Simulation summary

Crystal	Symmetry	System	Functional	Remark	Result
3C-silicon carbide	-	B_{Si}-C_{Si} pair, 3C polytype, charge 0, spin 1/2, about Cs symmetry, nucleus: Si with 4 C at 1.88 to 1.92 Å, 4.32 Å from the atom with the most spin	PBEsol on HSE06 geometries	the isotropic part lacks core polarization	isotropic HFCC of ²⁹Si -10.7 MHz; axial component b of the ²⁹Si hyperfine tensor (A∥ = a + 2b) -1.93 MHz
monoclinic ZrO2	P21/c	Mg on Zr's site next to Si on Zr's site, charge -1, spin 1/2, about C1 symmetry, nucleus: Si with 4 O at 1.60 to 1.68 Å, part of the defect, 3.28 Å from the atom with the most spin	PBEsol on HSE06 geometries	this charge is never the stable one	atomic spin population (Voronoi partitioning) 0.000 electrons
extra Ge atom in amorphous sp²-bonded BN	-	total charge +2, EF halfway between the band edges, sample mean over cells with the metal at each cell's lowest-energy site	r²SCAN+rVV10 on r²SCAN geometries	not checked against measurements; the glass is a bond-switching model; the glass settled further in some cells	dissolution energy relative to bulk Ge 1.02 eV; solution energy referenced to the isolated Ge atom -3.04 eV
hydroxyl-terminated hexagonal La₂O₃(0001) with a surface OH density of 10.0 nm⁻²	-	surface O atom (bonded to H and 2 La; accepting an H bond from O, donating an H bond to Cl; level with the adsorbate-free surface's top heavy atom) beside reacted SiHCl3 (split into Cl2HSi (on O) and Cl (on La)), at a coverage of 0.83/nm²	HSE06 ΔSCF on r²SCAN+rVV10 geometries	its lab check passed, but had no case like this; one of several forms of this termination; the surface is metastable, as it has a lower form; the substrate's O line converged slowly; other products may be lower; a little less sure, as it converged slowly	O 1s binding energy shift relative to the substrate peak 2.50 eV
Cp loss from adsorbed molybdenocene dihydride, MoH2Cp2* → MoH2(Cp)* + (Cp)*, on H-precovered Mo(110) (4.6 H per nm²)	-	lateral cell area: 1.75 nm²	harmonic transition-state theory on optB88-vdW//rev-vdW-DF2	the same calculation in rev-vdW-DF2 missed its lab check on clean surfaces' barriers; an adsorbate's ring lies on the surface, and has nearly left its metal; may be too fast, as any rise to the separated fragments isn't counted	200 °C forward rate constant, log10(k/s⁻¹) 10.6; 300 °C forward rate constant, log10(k/s⁻¹) 11.0; 400 °C forward rate constant, log10(k/s⁻¹) 11.3
hydrogen-passivated Si(100)-2×1 surface with one H bonded to each dimer Si atom	-	reaction Si-H* + BEt3 → Si-BEt2* + C2H6 (ligand exchange on a hydrogen-ended surface), lateral cell size 1.18 nm²	HSE06-D3(BJ)//r²SCAN+rVV10	not checked against measurements	energy of adsorption of the unreacted species (exothermic taken as negative) -0.57 eV; final-state energy with the by-product desorbed, referenced to the isolated reactants -0.41 eV; energy of the separated products relative to the separated reactants for the best site identified -0.47 eV; reaction energy from isolated reactants to adsorbed products (before desorption) -0.62 eV; desorption energy of the gas-phase product 0.22 eV
clean Ir(111) single-crystal surface	-	ordered monolayer of the carboxylic acid C8H8O2 (R-COOH → RCOO* + ½ H2, R = benzyl), 3.93 molecules per square nanometre, with 2 in the computational cell	optB88-vdW on rev-vdW-DF2 geometries	this kind of calculation missed its lab check; such changes were mostly too negative; noisy by about 0.05 eV	WF shift vs. uncoated substrate -1.77 eV
cubic NbC (niobium monocarbide)	No. 225	vacancy-assisted Ir migration, occupying the C lattice site, associated with a missing C atom	RPBE on r²SCAN geometries	not checked against measurements; the ideal crystal is unstable in this method; activation energies built on it missed their lab check	Em (3D) 2.47 eV; highest transition-state energy among the impurity hops, referenced to the ground-state impurity–vacancy complex 1.59 eV
Ti-O bond scission of Ti(OSiH₃)₂(OH)-OSiH₃ by water in aqueous solution, as a cluster model of Ti silicate	-	hydrolyzed in pure water, 3 more waters included explicitly	ωB97M-V/SMD//B3LYP-D4	this method missed its lab check; includes the metal's uptake of water; the metal may hold too few waters; forms with a further bridge, which can be much lower, were left out	complexation free energy at 25 °C (reactant complex minus separated reactants) 19.7 kJ mol⁻¹; Gibbs free energy of activation for Ti–O bond cleavage at 25 °C relative to the separated reactants 50.2 kJ mol⁻¹; Gibbs free energy change from the separated reactants to the product complex at 25 °C 29.4 kJ mol⁻¹
Hf₀.₅Zr₀.₅O₂, tetragonal, S.G. P42/nmc, cation sites 12.5% Al and 6.25% Mo	-	0 GPa, Hf₁₃Zr₁₃Al₄Mo₂O₆₄ quasirandom supercell, single configuration	r²SCAN+rVV10	the tetragonal cell is distorted, and is tetragonal only on average	effective coordination number around Mo 4.9; mean bond distance of Mo to its bonded neighbours 1.871 Å; effective coordination number around O 2.9; mean bond distance of O to its bonded neighbours 2.055 Å
amorphous In-Zn-O with In:Zn = 1:3	-	Zn atom (bonded to 5 O; 3.39 Å from the defect) at an O vacancy holding one H (charge +1; as H on metal; the missing O was bonded to 1 In and 3 Zn; nearest metals Zn at 1.8 Å, In at 2.1 Å, Zn at 2.5 Å, Zn at 2.6 Å and Zn at 2.9 Å)	LAK on r²SCAN geometries	such values missed their lab check; a learned potential made the glass; the sign means little, as η is near 1	⁶⁷Zn quadrupole coupling constant (C_Q) -20.5 MHz
α-quartz silicon dioxide	-	Ge_{Si}-Hf_{Si} pair, charge -1, spin 1/2, about C1 symmetry, nucleus: O with 1 Si at 1.61 Å, 1 Ge at 1.96 Å and 1 Hf at 2.55 Å, 1.96 Å from the atom with the most spin	PBEsol on HSE06 geometries	a lower, rearranged state exists	Fermi contact hyperfine coupling a_iso of ¹⁷O -123 MHz; A_dip(¹⁷O) (A∥ = A_iso + 2A_dip) -23.7 MHz; oxygen-17 quadrupole coupling constant (QCC) 3.87 MHz; atomic spin population (Voronoi partitioning) 0.159 electrons